Computed values

Task: estimate the r²SCAN+rVV10 result for a wurtzite AlN(0001) capacitor with short-circuited Pt(111) electrodes (8 cation planes thick, fcc Pt strained to fit the film, abrupt single-domain model, with 1/3 N removed and 1/3 O added for each outermost cation at its top interface, polarized toward the top interface, at the interface that the polarization points toward) (remark: not checked against measurements; an electrode reconstructed).
Answer: d_int (last cation plane of the film to first plane of the electrode) 2.22 Å, buckling of the interfacial electrode plane 0.19 Å, electrode Bader charge (half nearest the interface) -9.18 e/nm², mean N Bader charge (outermost N sites of the film) -2.36 e, mean O Bader charge (outermost O sites of the film) -1.73 e and greatest out-of-plane protrusion of the film's N atoms past its interfacial cation layer -0.75 Å

Task: estimate the r²SCAN+rVV10 result for a shorted capacitor of tetragonal (P42/nmc) Hf0.5Zr0.5O2 (100) between O-ended IrO2(100) electrodes (8 cation planes thick, ordered alloy, clamped to the polar phase's lattice, pseudocubic indices, fourfold axis in the plane along the polar phase's long axis, rutile IrO2 strained to fit the film, abrupt single-domain model, at the wider of its two interfaces) (remark: not checked against measurements; an electrode reconstructed; the film reconstructed here).
Answer: d_int (last cation plane of the film to first plane of the electrode) 1.67 Å, buckling of the interfacial electrode plane 0.36 Å, electrode Bader charge (half nearest the interface) -1.27 e/nm², mean O Bader charge (outermost O sites of the film) -1.13 e and greatest out-of-plane protrusion of the film's O atoms past its interfacial cation layer 1.15 Å

Task: estimate the r²SCAN+rVV10 result for a shorted Hf0.5Zr0.5O2-based FeCAP (Pca21 phase, (111) orientation) with Rh(111) electrodes (6 cation planes thick, ordered alloy, fcc Rh strained to fit the film, abrupt single-domain model, polarization counted from cubic fluorite, with 1/2 N added for each outermost cation at its top interface, polarized toward the top interface, at the interface that the polarization points away from) (remark: not checked against measurements).
Answer: d_int (last cation plane of the film to first plane of the electrode) 2.87 Å, buckling of the interfacial electrode plane 0.16 Å, electrode Bader charge (half nearest the interface) 1.06 e/nm², mean O Bader charge (outermost O sites of the film) -1.22 e and greatest out-of-plane protrusion of the film's O atoms past its interfacial cation layer 0.99 Å